Task: estimate the DFT (LDA) result for CrRu₆Sn (P4/mmm) (remark: doubtful: it includes the strain energy of another functional's geometry).
Answer: ΔE_f 0.17 eV atom⁻¹

Q: What does optB88-vdW give for SrMg₂Au₂Sn₂ (R3̄m) (remark: doubtful: it includes the strain energy of another functional's geometry)?
A: The ΔE_f is -0.55 eV atom⁻¹.

Q: What does hybrid DFT (HSE06) give for AgAlSe₂ (Pna2₁)?
A: The ΔE_f is -0.77 eV atom⁻¹.

Q: What does vdW-DF2 give for CoAg7 (I4/mmm) (remark: doubtful: it includes the strain energy of another functional's geometry)?
A: The ΔE_f is 0.32 eV atom⁻¹.

Task: estimate the DFT (PBEsol) result for TaNb₂SiGe (Pmc2₁).
Answer: ΔE_f -0.59 eV atom⁻¹

Task: estimate the hybrid DFT (HSE06) result for Ca₂SiS₄ (P2₁/m).
Answer: ΔE_f -1.61 eV atom⁻¹

Task: estimate the PET-OMat-S (machine-learned potential) result for MgScPdNi (F4̄3m).
Answer: ΔE_f -0.57 eV atom⁻¹

Q: What does DFT (PBEsol) give for VPd₂Au (P4/mmm)?
A: The ΔE_f is -0.22 eV atom⁻¹.

Q: What does hybrid DFT (HSE06) give for Hf5Cd4Al (P4/mmm)?
A: The ΔE_f is -0.05 eV atom⁻¹.

Task: estimate the PET-OMAD-S+D3(BJ) (machine-learned potential) result for In₂SeS (P6̄m2).
Answer: ΔE_f -0.50 eV atom⁻¹

Task: estimate the DFT (r2SCAN) result for Al₄NAs₃ (Pmm2).
Answer: ΔE_f -0.67 eV atom⁻¹

Task: estimate the DFT (PBEsol) result for In4Sn3 (R-3m).
Answer: ΔE_f 0.06 eV atom⁻¹